First-principles data

r2SCAN with HSE06's shift gives melt-quenched amorphous zinc indium oxide (In/(Zn+In) = 0.47) (remark: a learned potential made the glass) a n at 633 nm of 2.167.

a learned potential gives melt-quenched amorphous Si0.44La0.37Ti0.1Al0.09O1.77 a density of 4.109 g/cm3, an atomic density of 69.066 atoms/nm³ and a cation coordination number (average) of 5.350.

HSE06 hybrid DFT predicts that the point defect Os_Ta in melt-quenched amorphous tantalum-oxygen (28.6 at.% Ta and 71.4 at.% O) (remark: this method missed its lab check; a learned potential made the glass) has a spread (1σ) across sites of the vertical defect level above Ev for charge +1 to 0 of 0.41 eV, a spread (1σ) across sites of the vertical defect level above Ev for charge 0 to +1 of 0.28 eV, a spread (1σ) across sites of the vertical defect level above Ev for charge 0 to -1 of 0.16 eV, a spread (1σ) across sites of the vertical defect level above Ev for charge -1 to 0 of 0.31 eV, a spread (1σ) across sites of the vertical defect level above Ev for charge -1 to -2 of 0.08 eV and a spread (1σ) across sites of the vertical defect level above Ev for charge -2 to -1 of 0.32 eV.

r2SCAN+rVV10 gives melt-quenched amorphous Sb0.59Te0.23Se0.18 (remark: a learned potential made the glass) an ε∞ of 23.1 and an ε(0) of 54.7.

r2SCAN+rVV10 predicts that melt-quenched amorphous Se0.51Sb0.24As0.17Te0.08 (remark: a learned potential made the glass) has an average Born effective charge of As of 1.57 e, an average Born effective charge of Sb of 3.12 e, an average Born effective charge of Se of -1.83 e and an average Born effective charge of Te of -0.84 e.

r2SCAN meta-GGA gives amorphous Zr52Hf26Y22 oxide (remark: a learned potential made the glass) an εs of 22.376.

r2SCAN+rVV10 predicts that melt-quenched amorphous Al0.47Hf0.35Si0.18O1.77 (remark: a learned potential made the glass) has a harmonic heat capacity at 500 K of 0.537 J/(g K) and a harmonic heat capacity at 600 K of 0.563 J/(g K).

r2SCAN+rVV10 predicts that amorphous Si45Y35B20 oxynitride with 50% N (remark: a learned potential made the glass) has a harmonic heat capacity at 100 K of 0.198 J/(g K), a harmonic heat capacity at 150 K of 0.313 J/(g K), a harmonic heat capacity at 200 K of 0.410 J/(g K), a harmonic heat capacity at 250 K of 0.491 J/(g K), a harmonic heat capacity at room temperature of 0.557 J/(g K) and a harmonic heat capacity at 400 K of 0.654 J/(g K).